Within r2SCAN+rVV10, the ligand transfer O* + BF3 → O-BF2* + F*, which hands F to a top Mg atom (originally bonded to 5 O) on clean MgO(100) surface (1.41 nm² supercell) (remark: not checked against measurements; a lower path may exist; the saddle may be that of another motion) is found to have a reaction barrier with respect to the adsorbed reactant of 2.30 eV, an E$_{TS}$ relative to the separated reactants of -0.01 eV and an E$_a$,rev of 0.03 eV.
the cleavage of adsorbed SiH$_2$Cl$_2$ to adsorbed SiH$_2$Cl plus adsorbed Cl on Ru/Si-terminated CsCl-type RuSi(110) precovered to 16.5 Ru per nm² (supercell area of 0.97 nm²) was studied in harmonic transition-state theory on rev-vdW-DF2 (remark: this method missed its lab check on clean surfaces' barriers; the surface itself rearranges; the program warned about an electronic state; an adsorbed state may be short-lived; a lower path, on which other bonds change too, may exist; the path may rise further; only an estimate, as no saddle converged), where its log₁₀(k_−1/s⁻¹), reverse step, per site with θ = 1 for each reacting adsorbate, T = 300 °C equals -10.5.
The V$_{\mathrm{Al}}$-Ge$_{\mathrm{Al}}$ complex in AlN (charge -1, spin 1/2, about Cs symmetry, nucleus: Ge with 4 N at 1.79 to 1.91 Å, part of the defect, 4.9 Å from the atom with the most spin) was studied in hybrid DFT (HSE06) (remark: the isotropic part lacks core polarization), where its isotropic ⁷³Ge hyperfine constant equals -0.04 MHz and its b(⁷³Ge) (hyperfine tensor with A∥ = a + 2b) equals -0.06 MHz.
Within DFT (r2SCAN), one impact of a neutral 25 eV Kr atom on amorphous SiO$_2$ with 4.1 Si-CH$_3$ per nm² (incident along the normal, on a line that passes 0.98 Å from H 1.2 Å above the top and 1.54 Å from H 1.4 Å above the top, slab at 0 K, at the moment of the greatest force on the projectile) (remark: not checked against measurements; one trajectory, not a mean; a learned potential made the glass) is found to have a potential energy change ΔE$_{pot}$ from the resting slab and far-off projectile of 6.56 eV.
Within rev-vdW-DF2, SiH$_3$SiHSiH$_3$* on Si-terminated NbSi$_2$(10$\bar{1}$2) precovered by N(CH$_3$)$_2$* at 3.9 nm⁻² (supercell area of 1.53 nm²) (remark: the surface itself rearranges; the layer rearranges into a higher form than its reference, and a lower one may exist; an adsorbed state may be short-lived) is found to have a shortest adsorbate-surface Si-Si bond length of 2.31 angstrom, a shortest adsorbate-to-substrate Si–Nb bond distance of 2.64 angstrom, a shortest adsorbate-to-substrate H–Nb bond distance of 1.87 angstrom, a max. Si-H bond length (adsorbate) of 1.75 angstrom and a largest Si-Si bond length inside the adsorbate of 2.58 angstrom.
A surface W atom (bonded to 10 W, and to C and O of the adsorbate; 0.1 Å above the adsorbate-free surface's top heavy atom) beside the adsorbed product of the step Cu(acac)2 → Cu(acac)* + acac* on adsorbate-free W(110) (adsorption density 0.88 nm⁻²) was studied in r2SCAN+rVV10 (remark: the product may have lower forms), where its d$_{min}$(W–W) equals 2.71 angstrom, its maximum bond distance r$_{max}$(W–W) equals 3.27 angstrom, its substrate–adsorbate bond distance d(W–C) equals 2.17 angstrom and its substrate–adsorbate bond distance d(W–O) equals 2.35 angstrom.
Within hybrid DFT (HSE06), an O vacancy with added H and F near the interface of monoclinic HfO2(001) on amorphous SiO2 (0.7 Å from interface 1 in m-HfO$_2$) (remark: one site in one model; this method missed its lab check) is found to have a Fermi contact coupling of 177Hf at the atom carrying the most spin, charge state +1 of -23.8 MHz.
Within ωB97X-D3(BJ), the gas-phase protolysis Ru(CH3)Cp(CO)2 + CH3OH → Ru(CH3O)Cp(CO)2 + CH4 is found to have a relative entropy ΔS of the singlet TS in step 1 of 2 at 298 K and 1 bar (separated reactants as zero) of -167.0 J/(mol K) and a ΔZPVE (TS minus isolated reactants, singlet PES, step 1 of 2) of -8.7 kJ mol⁻¹.
the reaction Mo((CH3)3CN)2Cl2* → Mo((CH3)3CN)2Cl* + Cl* on Mo(110) precovered with 6.8 Cl per nm² (supercell area of 1.75 nm²) was studied in optB88-vdW//rev-vdW-DF2 (remark: the same calculation in rev-vdW-DF2 missed its lab check on clean surfaces' barriers; an earlier saddle may be higher), where its E$_a$,app (from the gas-phase reactant) equals -1.74 eV.
Within DFT (r2SCAN), a Zn atom (with a share of the trapped electrons; neighbours O at 1.93, 2.00 and 2.20 Å; nearest metal In at 2.53 Å; 2.84 Å from the defect) at an O vacancy holding one H (charge -1; as H on metal; the missing O was bonded to 2 In and 2 Zn; nearest metals Zn at 2.1 Å, In at 2.2 Å, In at 2.3 Å, Zn at 2.8 Å and Zn at 3.0 Å) in amorphous indium zinc oxide with an atomic In:Zn ratio of 1:3 (remark: not checked against measurements; a learned potential made the glass; it may ionize in a larger cell; metals trap two of the electrons, and in HSE06 such forms are almost never as stable as charge +1; without the cell's charged background, about 0.2 eV higher per unit of positive charge; with the core hole its sign may differ) is found to have an initial-state chemical shift of the Zn 1s binding energy from its mean in the defect-free film of 0.78 eV and an initial-state Zn 1s core-level binding energy shift relative to the same atom in the defect-free structure of 0.70 eV.
Interstitial Au in TaB2 (P6/mmm) was studied in PBEsol on r2SCAN geometries (remark: not checked against measurements; it pushes an atom of B off its site), where its heat of solution of Au from bulk gold equals 8.94 eV.
Within DD-r2SCAN, the Cl$_{\mathrm{i}}$-S$_{\mathrm{Si}}$ complex in Si (most stable geometry for each charge state) is found to have a trap level E$_t$ − E$_v$ (1+/0) of 0.85 eV, a pressure derivative of the (+1/0) level position above the valence-band maximum of 19 meV/GPa and a rate of change with pressure of E$_C$ − E$_T$ for the (+1/0) level of -36 meV/GPa.
Within rev-vdW-DF2, the band of the symmetric Si-O stretch of O bonded to Ga and Si (mixed with the Ga-O stretch of O bonded to Ga and Si; one mode per cell) at the reacting site after the step O-H* + O-SiH2(NEt2)* → (O)2SiH2* + HNEt2 (earlier: SiH2(NEt2)2 binds at O-H and loses NEt2 as HNEt2) on amorphous InGaZnO4 with 6.9 OH per nm² (1.2 nm² cell) (remark: such values missed their lab check in r2SCAN+rVV10; one small patch, and a learned potential made the glass; the product may have lower forms) is found to have a harmonic vibrational frequency of 917 cm⁻¹.
substitutional P on the Si sublattice with added H, close to the interface of SiO$_2$ on Si(001) (model 3) (located in Si, interface 1 at a distance of 0.3 Å) was studied in hybrid DFT (HSE06) (remark: one site in one model; the passivant doesn't stay bonded at the defect; not checked against measurements), where its hydrogen binding energy at ε$_F$ = ε$_{VBM}$(Si), taking interstitial H at a depth of 8.3 Å in Si as the reference (positive when binding is favourable) equals 1.45 eV, its binding energy relative to interstitial H at a depth of 8.3 Å in the Si (positive if bound) with the Fermi level at Si midgap equals 2.57 eV and its binding energy relative to interstitial H at a depth of 8.3 Å in the Si (positive if bound) with the Fermi level at the Si conduction band minimum equals 2.92 eV.
The V$_{\mathrm{C}}$-Ga$_{\mathrm{Si}}$ complex in 4H-SiC (4H polytype, charge 0, spin 1/2, on the hexagonal site of Si and the quasi-cubic site of C, about Cs symmetry, nucleus: Si with 4 C at 1.88 to 1.89 Å, 3.03 Å from the atom with the most spin, mean of 2 alike) was studied in DD-PBE0 on HSE06 geometries (remark: the isotropic part lacks core polarization), where its isotropic HFCC of ²⁹Si equals -23.2 MHz and its anisotropic HF interaction constant b for ²⁹Si (defined by A∥ = a + 2b) equals -2.83 MHz.
Within ωB97M-V/C-PCM//B3LYP-D4, the aqueous oxidation of the Si-Si bond of SiH(SiH3)2-SiH3 (a cluster model of silicon) by H2O2 (no further explicit waters, etchant at 1 mol/L, one-step oxidation) (remark: this method missed its lab check; the change with temperature is unreliable) is found to have a log10 of the pseudo-first-order Eyring rate constant per bond in s⁻¹ at 80 °C and 1 mol/L etchant of -13.3.
The reaction N-SiHCl2* + N → N-SiCl2* + NH (hydrogen abstraction by a radical; following N-H* + SiHCl3 → N-SiHCl2* + HCl; the grafted Si is bonded to one NH of the surface) on (0001) face of β-Si$_3$N$_4$ bearing 6.0 NH$_2$ and 6.0 NH per 100 Å² (cell area 1.50 nm²) was studied in RPBE//r2SCAN+rVV10 (remark: not checked against measurements; no other adsorption site was searched), where its ΔE$_{ads}$ of the pre-reaction complex (negative when bound) equals 0.03 eV.
Within r2SCAN on HSE06 geometries, a Pb$_{\mathrm{Ga}}$ center in monoclinic Ga$_2$O$_3$ (charge 0, spin 1/2, on the Ga site with 6 O at a mean 2.00 Å, about Cs symmetry, nucleus: Ga with 6 O at 1.92 to 2.10 Å, 5.49 Å from the atom with the most spin, mean of 2 alike) (remark: this charge is never the stable one) is found to have a C$_Q$(⁶⁹Ga) of 12.5 MHz and a Voronoi spin population of the atom of 0.001 electrons.
The reaction Mg (adatom) + Ga (top layer) → Mg (top layer) + Ga (adatom) (incorporation of an adatom) on clean (110) surface of GaP (1.25 nm² supercell) was studied in HSE06-D3(BJ)//r2SCAN+rVV10 (remark: not checked against measurements), where its reaction energy for incorporation (negative = exothermic) equals -0.39 eV.
Within r2SCAN+rVV10//rev-vdW-DF2, the reaction CH3CH2CH2* → CH3CH2CH* + H* on Si-terminated ZrSi2(021) (axes c < a < b) (remark: the same calculation in rev-vdW-DF2 missed its lab check) is found to have a forward activation barrier from the adsorbed reactant of 1.12 eV.
Within PBE0-D3(BJ)/SMD//B3LYP-D4, the aqueous cleavage of the Si-O bond of Si(OSiH3)(OH)2-OSiH3 (a cluster model of SiO2) by acid hydrolysis with H3O⁺ (1 further explicit water, etchant at 1 mol/L, associative path) (remark: this method missed its lab check; the change with temperature is unreliable; with so few waters the barrier may be far off) is found to have a log10 of the pseudo-first-order Eyring rate constant per bond in s⁻¹ at 80 °C and 1 mol/L etchant of -0.6 and a log10 of the pseudo-first-order Eyring rate constant per bond in s⁻¹ at 160 °C and 1 mol/L etchant of 0.3.
Within RPBE//r2SCAN+rVV10, the reaction Mg(NH2)* + F* + NH3(g) → Mg(NH2)2* + HF(g) at a top Mg atom (originally bonded to 5 F) on MgF$_2$(110) surface (1.58 nm² supercell) (remark: not checked against measurements; a state may be metastable) is found to have a ΔE$_{rxn}$ for the ligand-uptake step of 2.00 eV.
A surface Ti atom (bonded to 7 Si, and to C of the adsorbate; level with the adsorbate-free surface's top heavy atom) beside intact adsorbed BMe3 on bare C54-phase TiSi$_2$(001) (adsorption density 0.64 nm⁻²) was studied in r2SCAN on r2SCAN+rVV10 geometries (remark: the thin slab distorts; the surface is metastable, as it has a lower form; a bond of the surface opens), where its Bader charge on Ti in the ground state equals 1.26 e and its atoms-in-molecules (AIM) charge on Ti with the core vacancy present and its charge counted equals 0.86 e.
the transition state of the gas-phase protolysis SnHCl + H2 → SnH2 + HCl (singlet path) was studied in ωB97X-D3(BJ), where its absolute frequency of the imaginary mode equals 890 cm⁻¹, its r(Sn–H) for the extra bond linking the two reactants equals 2.19 angstrom, its bond order (Mayer) of the additional Sn···H bonding interaction between the reactants equals 0.14 and its Hirshfeld group charge Q of the atoms originating from the first reactant equals 0.01 e.
Within RPBE//rev-vdW-DF2, the reaction Ir(EtCp)(chd)* + O* → Ir(cyclo[C(CHCH3)CHCHCHCH])(chd)* + OH* on Ir(111) precovered with 7.4 O per nm² (1.61 nm² cell, chd: 1,3-cyclohexadiene) (remark: it binds differently on the clean surface; the clean surface's cell may differ in width) is found to have an E$_{TS}$(covered) − E$_{TS}$(clean), both relative to the gas phase of 0.14 eV.
Within RPBE//r2SCAN+rVV10, the etch step (*Ge)Ge(OH)3 + H2O(g) + NH3(g) → *GeH + Ge(OH)4(g) + NH3(g) (H2O breaking the last Ge-Ge back bond, with NH3 as the proton's relay; once the site has reacted with 2 H2O) on H-covered Ge(111) with one adatom bound to each topmost Ge (cell area 1.25 nm²) (remark: not checked against measurements; may include the relief of strain in an etched pit) is found to have a ΣE(isolated products) − ΣE(isolated reactants) of -0.56 eV, an energy of the adsorbed products relative to the separated reactants of -0.19 eV and a total desorption energy of the two gaseous products of -0.37 eV.
An In atom (bonded to 5 O at 2.07 to 2.28 Å) in amorphous indium gallium oxide with an atomic In:Ga ratio of 1:1 (sample 8, generated by quenching, no defect introduced) was studied in LAK on r2SCAN geometries (remark: such values missed their lab check, which had only other elements; a learned potential made the glass), where its ¹¹⁵In quadrupolar coupling constant C_Q equals 331 MHz.
One H2 molecule in non-crystalline MgAl$_2$O$_4$ (at one cell's bottleneck, in a ring of 2 Al, 2 Mg and 4 O atoms, centred 1.18 Å from the nearest atom of the undisturbed glass, closest contact H to Mg 1.86 Å) was studied in transition-state theory on r2SCAN+rVV10 (remark: not checked against measurements; a learned potential made the glass; bonds of the glass change; uncertain by an order of magnitude or more; a real film may be far more permeable), where its log10 permeability coefficient (mol m⁻¹ s⁻¹ Pa⁻¹) for that cell at 25 °C, dilute gas equals -42.5, its log10 permeability coefficient (mol m⁻¹ s⁻¹ Pa⁻¹) for that cell at 200 °C, dilute gas equals -31.9 and its log10 permeability coefficient (mol m⁻¹ s⁻¹ Pa⁻¹) for that cell at 400 °C, dilute gas equals -26.6.
Within DFT (r2SCAN), an In atom (bonded to 5 O; to 6 O without the defect; 2.15 Å from the defect) at an O vacancy (charge +2; the missing O was bonded to 2 In and 1 Zn; nearest metals Zn at 1.5 Å, In at 2.1 Å, Zn at 2.7 Å, In at 2.9 Å and Zn at 3.1 Å) in amorphous indium zinc oxide with an atomic In:Zn ratio of 2:1 (remark: such values missed their lab check, which had only other elements; a learned potential made the glass) is found to have a ¹¹⁵In quadrupolar coupling constant C_Q of -241 MHz and a η (EFG) of 0.87.
Sc/1H-WSe$_2$ free-standing monolayer with a four-Se vacancy cluster made of two adjacent empty columns (one Sc atom) was studied in HSE06+rVV10 on r2SCAN+rVV10 geometries (remark: not checked against measurements; leaving the opening costs more), where its out-of-plane migration barrier through the layer from the landing site equals 0.99 eV and its penetration barrier through the sheet from the most stable site equals 0.99 eV.
gaseous InEt2 (name: diethylindium) was studied in binary-encounter-Bethe (BEB) theory on G0W0 levels//ωB97X-D3(BJ) (remark: not checked against measurements), where its electron-impact total ionization cross section (TICS) at 50 eV equals 17.0 Å², its electron-impact total ionization cross section (TICS) at 70 eV equals 17.7 Å², its electron-impact total ionization cross section (TICS) at 100 eV equals 17.0 Å², its electron-impact total ionization cross section (TICS) at 200 eV equals 13.5 Å², its electron-impact total ionization cross section (TICS) at 500 eV equals 7.95 Å² and its electron-impact total ionization cross section (TICS) at 1000 eV equals 4.85 Å².
Within PBE0-D3(BJ)//ωB97X-D3(BJ), the gas-phase dissociative ionization e⁻ + Te(OH)(OtBu) → Te(OH) + OtBu⁺ (rearranged) + 2 e⁻ (remark: not checked against measurements) is found to have a 0 K thermochemical threshold energy of 8.25 eV.